amorphous InGaZnO<sub>4</sub>, In atom (neighbours O at 2.08, 2.14, 2.18, 2.19 and 2.27 Å; H at 1.90 Å; nearest metal Ga at 2.98 Å; 1.9 Å from the defect) at an O vacancy holding two H (charge 0; as two H on metals; the missing O was bonded to 3 In and 1 Zn; nearest metals In at 1.8 Å, Zn at 2.0 Å, In at 2.2 Å, In at 2.6 Å and Ga at 3.5 Å) by HSE06 ΔSCF on r2SCAN geometries (remark: not checked against measurements; a learned potential made the glass; includes a lasting rearrangement of the glass) → indium 3d core-level binding energy minus its mean value in the film without defects -0.14 eV
OH-terminated amorphous SiO<sub>2</sub> (4.1 OH/nm²), reaction O-H* + O-AlMe2* → (O)2AlMe* + CH4 (later ligand exchange; following O-H* + AlMe3 → O-AlMe2* + CH4; the grafted Al is bonded to one O and one OH of the surface), 1.45 nm² supercell by HSE06-D3(BJ)//r2SCAN+rVV10 (remark: r2SCAN+rVV10 missed its lab check on barriers; a higher saddle may lie on the way; one patch of a glass that a learned potential made) → barrier height 0.61 eV, energy barrier of the reverse surface reaction, from adsorbed products 1.58 eV
β-Si<sub>3</sub>N<sub>4</sub>, H at an interstitial site, total magnetic moment 1 μB for q = 0 and 0 μB for q = -1, metastable configuration at q = 0 by r2SCAN + one-dimensional multiphonon theory with HSE06 coupling (remark: one charge is never the lowest (negative U); such values missed their lab check badly, and real capture can be far faster) → direct multiphonon electron capture cross-section at room temperature, charge state 0 1.4e-19 cm²
reaction Ru(EtCp)(dmpd)* → Ru(dmpd)* + (EtCp)* on Ru(0001) precovered with 0.6 dmpd per nm², 1.59 nm² cell, dmpd: 2,4-dimethylpentadienyl by rev-vdW-DF2 (remark: DFT didn't follow the whole path; the saddle is mainly another motion than the bond's breaking) → d(Ru–C) at the transition state for the bond being cleaved 2.15 Å, ν<sub>imag</sub> of the transition state (magnitude, slab frozen) 67 cm⁻¹, net charge on the adsorbate at the saddle point (Bader partitioning) -0.24 e, zero-point energy correction to the forward activation energy -0.13 eV